First-principles data

r²SCAN on HSE06 geometries predicts that a sulfur–boron defect pair ($\mathrm{S_{Si}}$–$\mathrm{B_{Si}}$) in diamond cubic Si in Fd$\bar{3}$m, cubic (charge 0, spin 1/2, about C3v symmetry, nucleus: B with 3 Si at 2.02 Å, part of the defect and with the most spin) (remark: probably depends on the cell's size) has a nuclear quadrupole coupling constant of ¹¹B of 3.06 MHz and a Voronoi atomic spin population ρ of 0.285 electrons. HSE gives a vacancy–vacancy defect pair ($\mathrm{V_{N}}$–$\mathrm{V_{B}}$) in h-BN (at the measured lattice, charge -1, spin 1/2, about C2v symmetry, nucleus: B with 3 N at 1.39 to 1.47 Å, 1.39 Å from the atom with the most spin, mean of 2 alike) a nuclear quadrupole coupling constant of ¹¹B of 3.60 MHz, a quadrupolar asymmetry parameter η$_Q$ of 0.36, a Voronoi atomic spin population ρ of -0.004 electrons, a PAW-sphere s spin population of the atom of -0.002 electrons and a p-orbital spin population in the atom's PAW sphere of -0.008 electrons. HSE predicts that a hydrogen–boron defect pair ($\mathrm{H_{i}}$–$\mathrm{B_{Si}}$) in 4H-SiC (4H polytype, charge -1, spin 1/2, on the hexagonal site of Si, about C3v symmetry, nucleus: B with 3 C at 1.66 to 1.67 Å and 1 H at 1.71 Å, part of the defect and with the most spin) has a nuclear quadrupole coupling constant of ¹¹B of 1.61 MHz, a quadrupolar asymmetry parameter η$_Q$ of 0.00, a Voronoi atomic spin population ρ of 0.333 electrons, a PAW-sphere s spin population of the atom of 0.018 electrons and a p-orbital spin population in the atom's PAW sphere of 0.183 electrons. r²SCAN on HSE06 geometries gives a hydrogen–boron defect pair ($\mathrm{H_{i}}$–$\mathrm{B_{Si}}$) in orthorhombic Si$_2$N$_2$O in Cmc2$_1$, orthorhombic (charge +1, spin 1/2, about C1 symmetry, nucleus: B with 1 O at 1.43 Å and 3 N at 1.52 to 1.70 Å, part of the defect, 1.64 Å from the atom with the most spin) a nuclear quadrupole coupling constant of ¹¹B of -1.17 MHz and a Voronoi atomic spin population ρ of -0.015 electrons.